CaCuPtSi2 (I-4m2), +2.4% biaxial strain in the (001) plane
functional: vdW-DF3-opt1
density of states within about 0.2 eV of the Fermi energy: 0.429 states/eV per atom
energy difference ΔE with respect to the unstrained lattice: 7.715 meV atom⁻¹
average in-plane normal stress (+ tensile, − compressive): 3.383 GPa